r2SCAN on HSE06 geometries predicts that Ni on Ga's site in beta-Ga2O3 [C2/m] (charge -1, spin 1, on the Ga site with 6 O at a mean 2.00 Å, about Cs symmetry, nucleus: Ga with 4 O at 1.80 to 1.88 Å, 3.35 Å from the atom with the most spin, mean of 2 alike) (remark: the isotropic part lacks core polarization; in a test radical the isotropic part was over 25% off the all-electron value) has an isotropic ⁶⁹Ga hyperfine coupling a of 9.82 MHz and an axial ⁶⁹Ga hyperfine coupling b (A∥ = a + 2b) of 0.73 MHz.
r2SCAN on HSE06 geometries gives a complex of a gallium vacancy and a fluorine substitutional on nitrogen in wurtzite GaN [P6₃mc] (charge +2, spin 3/2, about Cs symmetry, nucleus: Ga with 4 N at 1.93 to 1.94 Å, 1.94 Å from the atom with the most spin, mean of 2 alike) (remark: a state with opposed spins is lower; the ground state is unsure; the isotropic part lacks core polarization; in a test radical the isotropic part was over 25% off the all-electron value) an isotropic ⁶⁹Ga hyperfine coupling a of -35.3 MHz and an axial ⁶⁹Ga hyperfine coupling b (A∥ = a + 2b) of 1.13 MHz.
HSE06 hybrid DFT predicts that a complex of a hydrogen interstitial and a gallium vacancy in monoclinic ZnGaInO₄ [P2/m] (Ga and Zn ordered in rows, charge -1, spin 1/2, about C1 symmetry, nucleus: Ga with 5 O at 1.89 to 2.15 Å, 3.86 Å from the atom with the most spin) (remark: this charge is never the stable one; the isotropic part lacks core polarization) has an isotropic ⁶⁹Ga hyperfine coupling a of -12.8 MHz and an axial ⁶⁹Ga hyperfine coupling b (A∥ = a + 2b) of 1.52 MHz.